{"compound": "beta-Si₃N₄", "system": "C_N-Oᵢ pair, charge 0, spin 1/2, on the N site with 3 Si at a mean 1.74 Å, about Cs symmetry, nucleus: N with 3 Si at 1.72 to 1.75 Å, 2.61 Å from the atom with the most spin, mean of 2 alike", "method": "PBEsol on HSE06 geometries", "isotropic hyperfine parameter A_iso of ¹⁴N [MHz]": -0.60, "¹⁴N dipolar HFCC A_dip (A∥ = A_iso + 2A_dip) [MHz]": 0.52, "¹⁴N quadrupole coupling constant e²qQ/h [MHz]": -2.36, "∫(ρ↑ − ρ↓) dV over the atom's Voronoi cell [electrons]": 0.009}
{"compound": "Si2N2O", "space_group": "Cmc21", "system": "vacancy of O next to a vacancy of Si, charge -3, spin 1/2, about C1 symmetry, nucleus: N with 3 Si at 1.72 to 1.75 Å, 1.75 Å from the atom with the most spin", "method": "PBEsol on HSE06 geometries", "isotropic hyperfine parameter A_iso of ¹⁴N [MHz]": 32.3, "¹⁴N dipolar HFCC A_dip (A∥ = A_iso + 2A_dip) [MHz]": 2.98, "¹⁴N quadrupole coupling constant e²qQ/h [MHz]": -2.15, "∫(ρ↑ − ρ↓) dV over the atom's Voronoi cell [electrons]": 0.066}
{"compound": "AlN", "system": "C_N-Hᵢ pair, charge +1, spin 1/2, about Cs symmetry, nucleus: N with 4 Al at 1.84 to 1.92 Å, 3.18 Å from the atom with the most spin", "method": "DFT-HSE06", "isotropic hyperfine parameter A_iso of ¹⁴N [MHz]": 2.94, "¹⁴N dipolar HFCC A_dip (A∥ = A_iso + 2A_dip) [MHz]": 2.72, "¹⁴N quadrupole coupling constant e²qQ/h [MHz]": 0.33, "asymmetry parameter η": 0.65, "∫(ρ↑ − ρ↓) dV over the atom's Voronoi cell [electrons]": 0.048, "s-orbital spin population in the atom's PAW sphere [electrons]": 0.002}
{"compound": "GaN", "system": "Al_Ga-Nᵢ pair, charge 0, spin 1/2, about C1 symmetry, nucleus: N with 1 N at 1.36 Å, 1 Al at 1.85 Å and 1 Ga at 1.86 Å, part of the defect and with the most spin", "method": "DD-PBE0 on HSE06 geometries", "isotropic hyperfine parameter A_iso of ¹⁴N [MHz]": 20.0, "¹⁴N dipolar HFCC A_dip (A∥ = A_iso + 2A_dip) [MHz]": 29.4, "¹⁴N quadrupole coupling constant e²qQ/h [MHz]": -4.13, "∫(ρ↑ − ρ↓) dV over the atom's Voronoi cell [electrons]": 0.556}